Within r²SCAN, HfInIrO6 (P42nm) is found to have a volume of 12.1 Å³ per atom.
AsCl2Gd3S5 (Cc) was studied in r²SCAN, where its volume equals 22.8 Å³ per atom.
Within r²SCAN, V9W4 (R-3m) is found to have a volume of 14.1 Å³ per atom.
Within r²SCAN, Nb3Co2Si (Fd-3m) is found to have a volume of 14.4 Å³ per atom.